Computed values

## Ru(PF<sub>3</sub>)<sub>5</sub>* → Ru(PF<sub>3</sub>)<sub>4</sub>* + PF<sub>3</sub>* on Ru(0001) precovered with 7.5 O atoms/nm², supercell area of 1.59 nm²
optB88-vdW//rev-vdW-DF2 results
remark: this method puts whole depositions too far uphill; an adsorbed state may be short-lived
ΔE<sub>rxn</sub> (species adsorbed separately): -1.07 eV

## bare Mo(110) surface, reaction Si(OH)(OtBu)3 → Si(OH)(OtBu)2* + OtBu* (Si(OH)(OtBu)3 = tris(tert-butoxy)(hydroxy)silane), surface cell area 1.12 nm²
rev-vdW-DF2//r2SCAN+rVV10 results
remark: not checked against measurements
reaction energy from the separated reactants to the adsorbed products, with the surface annealed: -2.84 eV